Computed values

Compound & Symmetry & System & Theory & Remark & Result & lab value \\
\hline
rock-salt PbTe & Fm-3m & (110) surface, 9.1 Å film & r2SCAN & - & ionization potential 4.85 eV & PbTe (Fm-3m): ionisation energy = 5 eV (photoemission threshold) \\
WSiC$_{2}$ & R3m, No. 160 & N on the C site (4-fold site), 1 in 14 & PBE & - & density of states N(E) averaged over approximately E$_{F}$ ± 0.4 eV 0.404 states/eV per atom & - \\
Zr3SnO8 & R-3 & - & rigid-ion Morse (force field) & doubtful: the cell and its end members may not have kept one structure & ΔH$_{mix}$ relative to SnO$_{2}$ (Pa$\bar{3}$) and ZrO$_{2}$ (Pa$\bar{3}$) -12.08 meV atom⁻¹ & - \\
lead selenide PbSe & Cmcm, No. 63 & atomically thin sheet, 4 layers & PBEsol & - & calculated lowest direct bandgap 0.825 eV & bulk PbSe (rocksalt, Fm-3m): smallest direct gap = 0.29 eV (300 K) \\